First-principles data

Formula & Symmetry & expt. & Theory & Formation energy [eV/atom] \\
\hline
La4BiAsSe2 & P2/m & - & r²SCAN+rVV10 & -1.92 \\
CrIn3S6 & R3 & - & r2SCAN & -0.80 \\
Rb3TlBr4 & I4/mmm & - & r²SCAN+rVV10 & -1.72 \\
CaPaTe4Tl2 & P2/m & - & r²SCAN+rVV10 & -1.01 \\
As2CuNp & P4/nmm & - & r2SCAN & -0.80 \\
H9RaTc & P6_3/mmc & - & r2SCAN & -0.28 \\
Mg5Pd6Ti & Cmmm & - & r2SCAN & -0.69 \\
Cs2NpPaSe4 & P2/m & - & r²SCAN+rVV10 & -1.67 \\
Na2NiCoF8 & Cmmm & - & r²SCAN+U & -2.37 \\
FrNaSO4 & P21/m & - & r2SCAN & -1.96 \\
Li3PaPu2Se6 & C2/m & - & r2SCAN & -1.69 \\
AsCs3O4 & Pnma & AsCs3O4 (phase not stated): formation enthalpy -1668.5 kJ/mol (298.15 K) & r2SCAN & -1.86 \\